Q: What does DFT (r2SCAN) give for MgHfO2 (P63/mmc)?
A: The theoretical density is 9.21 g/cm³, the energy relative to competing phases is 188 meV atom⁻¹ and the E_coh is 6.17 eV/atom.

Q: What does DFT (r2SCAN) give for D03 Ti3Nb?
A: The theoretical density is 5.54 g/cm³, the energy relative to competing phases is 60 meV atom⁻¹, the E_coh is 5.06 eV/atom and the DOS at EF is 1.00 per eV per atom.

Q: What does DFT-PBE give for Na2TeO4 (#13)?
A: The theoretical density is 3.53 g/cm³, the energy relative to competing phases is 60 meV atom⁻¹ and the E_coh is 3.78 eV/atom.
Measurements on Na2TeO4 (orthorhombic, Pbcn) find a density of 4.28 g/cm³ (measured density).

Task: estimate the DFT-PBEsol result for CaGaGe (#194).
Answer: theoretical density 4.70 g/cm³ and DOS at EF 0.23 per eV per atom

Q: What does DFT (r2SCAN) give for Sc2NiGa3 (#194)?
A: The theoretical density is 6.17 g/cm³, the energy relative to competing phases is 80 meV atom⁻¹, the E_coh is 4.17 eV/atom and the DOS at EF is 0.63 per eV per atom.

Task: estimate the DFT (r2SCAN) result for D03 Fe3Ni.
Answer: theoretical density 8.10 g/cm³, energy relative to competing phases 27 meV atom⁻¹, E_coh 4.70 eV/atom and DOS at EF 0.69 per eV per atom

Task: estimate the DFT (r2SCAN) result for MgC2 (#15).
Answer: theoretical density 1.67 g/cm³, energy relative to competing phases 339 meV atom⁻¹ and E_coh 5.31 eV/atom
In the lab, MgC2 (tetragonal, P42/mnm) shows a density of 2.1 g/cm³.

Task: estimate the DFT (r2SCAN) result for LiMnCrBr6 (#146).
Answer: theoretical density 4.29 g/cm³, energy relative to competing phases 66 meV atom⁻¹ and E_coh 3.03 eV/atom

Q: What does DFT (r2SCAN) give for Sc3In3Sn4 (#38)?
A: The theoretical density is 6.80 g/cm³, the energy relative to competing phases is 25 meV atom⁻¹, the E_coh is 3.65 eV/atom and the DOS at EF is 0.44 per eV per atom.

Task: estimate the r2SCAN+rVV10 result for Ca2CoRuO6 (#148).
Answer: theoretical density 5.25 g/cm³, energy relative to competing phases 25 meV atom⁻¹ and E_coh 5.45 eV/atom

Task: estimate the DFT (r2SCAN) result for UAsN (#129).
Answer: theoretical density 10.98 g/cm³, energy relative to competing phases 115 meV atom⁻¹, E_coh 5.59 eV/atom and DOS at EF 0.60 per eV per atom

Task: estimate the DFT (r2SCAN) result for Li2VCl4 (#74).
Answer: theoretical density 2.46 g/cm³, energy relative to competing phases 3 meV atom⁻¹ and E_coh 3.78 eV/atom

Task: estimate the DFT (r2SCAN) result for Li8Fe2Pd9 (#164).
Answer: theoretical density 7.17 g/cm³, energy relative to competing phases 32 meV atom⁻¹, E_coh 3.43 eV/atom and DOS at EF 0.37 per eV per atom

Task: estimate the DFT (r2SCAN) result for La2Pt (#14).
Answer: theoretical density 8.34 g/cm³, energy relative to competing phases 22 meV atom⁻¹, E_coh 5.41 eV/atom and DOS at EF 1.11 per eV per atom

Task: estimate the r2SCAN+U result for Ba2CoMoO6 (Fm-3m).
Answer: theoretical density 6.56 g/cm³ and energy relative to competing phases -36 meV atom⁻¹

Task: estimate the r2SCAN+rVV10 result for RbClO3 (R3m).
Answer: theoretical density 3.39 g/cm³, energy relative to competing phases 72 meV atom⁻¹ and E_coh 3.02 eV/atom
Experiment gives it a density of 3.184 g/cm³ (293 K).

Q: What does DFT-PBEsol give for Ti5MoSb2 (#47)?
A: The theoretical density is 7.15 g/cm³ and the DOS at EF is 1.38 per eV per atom.

Q: What does r2SCAN+U give for AgNiRuO4 (#10)?
A: The theoretical density is 5.75 g/cm³, the energy relative to competing phases is 31 meV atom⁻¹ and the DOS at EF is 0.01 per eV per atom.

Q: What does DFT (r2SCAN) give for Na7Cu4P4 (#6)?
A: The theoretical density is 2.92 g/cm³, the energy relative to competing phases is 70 meV atom⁻¹, the E_coh is 2.84 eV/atom and the DOS at EF is 0.34 per eV per atom.

Task: estimate the DFT (r2SCAN) result for LiNiRhGa4 (#123).
Answer: theoretical density 7.55 g/cm³, energy relative to competing phases 8 meV atom⁻¹, E_coh 3.78 eV/atom and DOS at EF 0.38 per eV per atom

Task: estimate the DFT (r2SCAN) result for HfNiGe (#62).
Answer: theoretical density 11.36 g/cm³, energy relative to competing phases 42 meV atom⁻¹, E_coh 5.75 eV/atom and DOS at EF 0.12 per eV per atom

Q: What does r2SCAN+rVV10 give for Ta3N2S2 (#194)?
A: The theoretical density is 10.87 g/cm³, the E_coh is 7.03 eV/atom and the DOS at EF is 0.434 per eV per atom.

Q: What does r2SCAN+rVV10 give for Ag2PdBr6 (#163)?
A: The theoretical density is 5.70 g/cm³, the energy relative to competing phases is 15 meV atom⁻¹ and the E_coh is 2.54 eV/atom.

Q: What does DFT-PBE give for Rh3Te (#129)?
A: The theoretical density is 9.20 g/cm³, the energy relative to competing phases is 58 meV atom⁻¹, the E_coh is 5.00 eV/atom and the DOS at EF is 1.55 per eV per atom.

Task: estimate the DFT-PBE result for WMo2Re5 (#65).
Answer: theoretical density 17.63 g/cm³, energy relative to competing phases 146 meV atom⁻¹, E_coh 7.39 eV/atom and DOS at EF 0.95 per eV per atom

Q: What does DFT (r2SCAN) give for LiRhIn2 (#225)?
A: The theoretical density is 8.35 g/cm³, the energy relative to competing phases is -20 meV atom⁻¹, the E_coh is 3.45 eV/atom and the DOS at EF is 0.35 per eV per atom.

Q: What does DFT-PBE give for Li5BO4 (#59)?
A: The theoretical density is 2.22 g/cm³, the energy relative to competing phases is 50 meV atom⁻¹ and the E_coh is 4.76 eV/atom.

Task: estimate the DFT-PBE result for LaRuSn2 (#63).
Answer: theoretical density 8.31 g/cm³, E_coh 4.86 eV/atom and DOS at EF 0.64 per eV per atom

Task: estimate the r2SCAN+rVV10 result for rhombohedral CrCl3.
Answer: theoretical density 2.98 g/cm³, energy relative to competing phases -301 meV atom⁻¹ and E_coh 3.51 eV/atom
In experiments on CrCl3 (hexagonal), the density is 2.87 g/cm³ (298 K). In experiments on CrCl3 (phase not stated), the cohesive energy is 3.19 eV per atom (heats of formation).

Task: estimate the r2SCAN+rVV10 result for NaTc2Te2I (#44).
Answer: theoretical density 4.79 g/cm³, energy relative to competing phases 797 meV atom⁻¹ and E_coh 3.33 eV/atom

Task: estimate the DFT (r2SCAN) result for Hg2TaAsO6 (#149).
Answer: theoretical density 7.29 g/cm³, energy relative to competing phases 79 meV atom⁻¹ and E_coh 4.48 eV/atom

Q: What does r2SCAN+U give for FeCrSiO5 (#15)?
A: The theoretical density is 4.06 g/cm³.